| Crystal | Space group | System | Functional | Remark | Result |
|---|---|---|---|---|---|
| Ruddlesden-Popper Sr₂TiO₄ | I4/mmm | -3% biaxial strain parallel to (001), zero out-of-plane strain | PET-MAD-S 1.6 (machine-learned potential) | - | strain energy 27.53 meV per atom; avg. in-plane stress (+ = tension) -11.78 GPa |
| β-Mg₂Si | - | under uniaxial strain of +3% in the [001] direction, other dimensions fixed | DFT (PBE) | - | strain energy 6.742 meV per atom; σ (uniaxial, tension positive) 3.283 GPa |
| MgMoN₂ | P6₃/mmc | +2% biaxial strain parallel to (0001), zero out-of-plane strain | DFT (PBE) | - | strain energy 15.81 meV per atom; avg. in-plane stress (+ = tension) 12.16 GPa |
| CaF2-type PtGa₂ | - | ε_biax = +1% in the (110) plane | DFT (LDA) | doubtful | strain energy 1.185 meV per atom |
| NaAlSi | P4/nmm | ε_biax = +1% in the (001) plane | DFT (PBEsol) | - | strain energy 1.327 meV per atom; avg. in-plane stress (+ = tension) 1.039 GPa |
| Al2AsSb | P-4m2 | +2.4% uniaxial strain along [001] | PET-OMat-S (machine-learned potential) | - | strain energy 2.832 meV per atom; σ (uniaxial, tension positive) 1.478 GPa |
| CsCl-type RuSi | Pm-3m | uniaxial strain ε = -1.5% along [110] | PET-OMAD-S (machine-learned potential) | - | strain energy 2.395 meV per atom; σ (uniaxial, tension positive) -4.187 GPa |
| zinc-blende ZnS | F-43m | uniaxial strain ε = +0.5% along [111] | Stillinger-Weber (force field) | - | strain energy 0.098 meV per atom; σ (uniaxial, tension positive) 0.260 GPa |
| InAlP₂ | P-4m2 | uniaxial strain ε = -1.6% along [110] | PET-OMat-S (machine-learned potential) | - | strain energy 1.197 meV per atom; σ (uniaxial, tension positive) -1.032 GPa |
| BeZnS₂ | P3m1 | uniaxial strain ε = +2% along [0001] | SevenNet-0 (machine-learned potential) | - | strain energy 2.860 meV per atom; σ (uniaxial, tension positive) 2.641 GPa |
| GaAlAs₂ | P3m1 | uniaxial strain ε = +1.2% along [0001] | PET-OMAD-S (machine-learned potential) | - | strain energy 1.347 meV per atom; σ (uniaxial, tension positive) 1.554 GPa |
| Cd₂SSe | P-4m2 | uniaxial strain ε = +2% along [001] | Stillinger-Weber (force field) | - | strain energy 2.463 meV per atom; σ (uniaxial, tension positive) 1.513 GPa |
| Ga₂AlAs₃ | I-4m2 | under uniaxial strain of +2.25% in the [100] direction, other dimensions fixed | PET-MAD-S 1.6 (machine-learned potential) | - | strain energy 4.453 meV per atom; σ (uniaxial, tension positive) 2.734 GPa |
| rock-salt TiC | - | ε_biax = +2.4% in the (001) plane | GFN1-xTB (tight binding) | - | strain energy 16.55 meV per atom; avg. in-plane stress (+ = tension) 10.55 GPa |
| quartz (SiO₂) | P3₁21 | ε_biax = -2.4% in the (0001) plane | BKS (force field) | - | strain energy 4.442 meV per atom; avg. in-plane stress (+ = tension) -2.421 GPa |
| Be | P6₃/mmc | uniaxial strain ε = -2.4% along [0001] | DFT (r2SCAN) | doubtful | strain energy 5.938 meV per atom |
| zinc-blende SiGe | F-43m | -0.8% biaxial strain in the (001) plane | DFT (LDA) | - | strain energy 1.306 meV per atom; avg. in-plane stress (+ = tension) -1.259 GPa |
| fluorite-type SrCl₂ | Fm-3m | ε_biax = +1% in the (001) plane | PET-OMat-S (machine-learned potential) | - | strain energy 1.339 meV per atom; avg. in-plane stress (+ = tension) 0.724 GPa |
| Ge3Si | P-4m2 | +4.5% uniaxial strain along [001] | GFN1-xTB (tight binding) | - | strain energy 11.04 meV per atom; σ (uniaxial, tension positive) 3.445 GPa |
| SiC | Cmmm | shear strain of +2.25% between the [010] and [100] directions | r2SCAN+D3(BJ) | - | strain energy 0.302 meV per atom; τ 0.326 GPa |
| 3C-Ag | - | ε_biax = +0.75% in the (001) plane | DFT (r2SCAN) | doubtful: the k-mesh, or the interpolation on it, may be too coarse | strain energy -0.459 meV per atom; avg. in-plane stress (+ = tension) -0.034 GPa |
| MgO | Fm-3m | +2% biaxial strain in the (110) plane | vdW-DF | - | strain energy 8.440 meV per atom; avg. in-plane stress (+ = tension) 6.508 GPa |
| cubic BAs | - | uniaxial strain ε = +0.8% along [001] | MACE-MPA-0 (machine-learned potential) | - | strain energy 0.414 meV per atom; σ (uniaxial, tension positive) 1.193 GPa |
| tetragonal ZrO₂ | - | uniaxial strain ε = +3% along [110] | DFT (PBEsol) | - | strain energy 12.47 meV per atom; σ (uniaxial, tension positive) 12.28 GPa |
| ScAuGe | P6₃mc | ε_biax = -0.5% in the (0001) plane | PET-OMAD-S (machine-learned potential) | - | strain energy 0.808 meV per atom; avg. in-plane stress (+ = tension) -1.437 GPa |
| zinc-blende GaAs | - | under uniaxial strain of -1.5% in the [110] direction, other dimensions fixed | PET-OMat-S (machine-learned potential) | - | strain energy 2.032 meV per atom; σ (uniaxial, tension positive) -1.838 GPa |
| rock-salt CaSe | - | uniaxial strain ε = +2.25% along [001] | MACE-MPA-0+D3(BJ) (machine-learned potential) | - | strain energy 4.289 meV per atom; σ (uniaxial, tension positive) 2.284 GPa |
| rock-salt PbTe | Fm-3m | +2.25% biaxial strain in the (001) plane | DFT (PBEsol) | - | strain energy 12.53 meV per atom; avg. in-plane stress (+ = tension) 2.512 GPa |
| zinc-blende GaSb | - | ε_biax = +2% in the (110) plane | PET-MAD-S 1.6 (machine-learned potential) | - | strain energy 7.308 meV per atom; avg. in-plane stress (+ = tension) 1.971 GPa |
| zinc-blende BP | F-43m | +2% uniaxial strain along [111] | GFN1-xTB (tight binding) | - | strain energy 5.215 meV per atom; σ (uniaxial, tension positive) 6.908 GPa |
| argutite (GeO₂) | - | ε_biax = +1% in the (001) plane | PET-OMAD-S (machine-learned potential) | - | strain energy 2.035 meV per atom; avg. in-plane stress (+ = tension) 3.379 GPa |
| marcasite FeS2 | Pnnm | +3% uniaxial strain along [001] | DFT (LDA) | - | strain energy 10.71 meV per atom; σ (uniaxial, tension positive) 8.870 GPa |